DFT results

We ran optPBE-vdW on the (100) face of Cs₂CaI₄ in I4/mmm (15.1 Å slab) and found that its ionization energy is 5.58 eV.
When a neutral Te vacancy in a sheet of TeAsCl (36-atom cell) is calculated with HISS (remark: doubtful), the ionization energy is 6.79 eV.
We ran LDA on the (010) face of CaMg₅Se₆ in C2/m (17.6 Å slab) and found that its ionization energy is 5.07 eV.
When the (001) surface of FeNb2O6 in C2/m (17.9 Å film) is calculated with HSE06, the ionization energy is 5.16 eV.
We ran TM on a sheet of InGaSTe in R3m (1 layer) (remark: doubtful) and found that its ionization energy is 6.06 eV.
When the (11-20) surface of Y2PdAs2 in P63mc (6.4 Å film) is calculated with GGA-PBEsol, the ionization energy is 4.01 eV.
When the (110) surface of Ca2V2O7 in C2/m (16.7 Å film) is calculated with MS1, the ionization energy is 6.88 eV.
When the (001) face of MnCO₃ in P2/c (11.6 Å slab) is calculated with MS-B86bl (remark: not the ground state), the ionization energy is 5.35 eV.